GeSe (germanium(II) selenide), ultrathin sheet, uniaxial strain ε$_{xx}$ = +0.75%, x ∥ shortest lattice vector by DFT (LDA) => ionisation energy 4.46 eV
ZrSnS$_{4}$, ultrathin sheet, same cell size and shape as ZrSnSe$_{4}$ by DFT (LDA) => ionisation energy 6.78 eV
ordered Hf$_{0.4}$Zr$_{0.6}$S$_{2}$, ultrathin sheet by DFT (r2SCAN) => ionisation energy 6.78 eV
Bi$_{2}$S$_{3}$ (bismuth sulphide), ultrathin sheet by DFT (PBE) => ionisation energy 6.46 eV
WMoSe4, sheet by DFT (PBE) => ionisation energy 5.07 eV
ordered Ge$_{0.5}$Sn$_{0.5}$Se$_{2}$, ultrathin sheet, +1.6% in-plane biaxial strain by PBE0@PBE => ionisation energy 6.83 eV
SnO (tin(II) oxide), ultrathin sheet, in-plane uniaxial ε = +0.75%, ⊥ shortest lattice translation by DFT (PBE) => ionisation energy 5.35 eV
Sb$_{2}$Ge$_{3}$O$_{9}$, ultrathin sheet, in-plane uniaxial ε = +1.5%, ⊥ shortest lattice translation by PBE0@PBE => ionisation energy 7.76 eV
GeBiSbSe$_{4}$, ultrathin sheet by rev-vdW-DF2 => ionisation energy 5.83 eV
Bi$_{2}$SeTe$_{2}$, ultrathin sheet by DFT (r2SCAN) (remark: doubtful) => ionisation energy 6.13 eV
GeS$_{2}$ (germanium disulphide), ultrathin sheet, in-plane uniaxial ε = +1.5%, ⊥ shortest lattice translation by vdW-DF-cx => ionisation energy 5.33 eV
HfS$_{3}$ (hafnium trisulphide), ultrathin sheet by hybrid DFT (HSE06) => ionisation energy 6.53 eV
InSe, sheet by PW91+SOC => ionisation energy 5.41 eV
ZrSSe, sheet, +1.5% biaxial strain in its plane by HSE06@PBE (remark: doubtful) => ionisation energy 6.47 eV
GaS (gallium monosulfide), ultrathin sheet by DFT (PBE) => ionisation energy 6.28 eV
GaSe (gallium monoselenide), ultrathin sheet by DFT (LDA) => ionisation energy 5.71 eV
WSe$_{2}$ (tungsten(IV) selenide), ultrathin sheet by hybrid DFT (HSE06) => ionisation energy 5.46 eV
BiSbTe3, sheet, +1.5% uniaxial strain in its plane, at right angles to a shortest lattice vector, other dimensions held by HSE06@PBE => ionisation energy 5.32 eV
GeSb$_{2}$SeTe$_{3}$, ultrathin sheet, uniaxial strain ε$_{xx}$ = -0.5%, x ∥ shortest lattice vector by hybrid DFT (HSE06) (remark: doubtful: the k-points may have missed a band edge, or a crossing of bands) => ionisation energy 5.10 eV
HfZrN2I2, sheet by DFT (PBE) => ionisation energy 5.13 eV
Sb$_{2}$OTe$_{2}$, ultrathin sheet, +0.75% in-plane biaxial strain by HSE06@PBE => ionisation energy 5.06 eV
SnCdSSe, ultrathin sheet, -0.8% in-plane biaxial strain by hybrid DFT (HSE06) (remark: doubtful) => ionisation energy 4.23 eV
CdSn$_{3}$O$_{4}$, ultrathin sheet, in-plane uniaxial ε = +2%, ⊥ shortest lattice translation by PW91 (remark: doubtful) => ionisation energy 4.55 eV
GaSbBr$_{6}$, ultrathin sheet by HSE06@PBE => ionisation energy 7.20 eV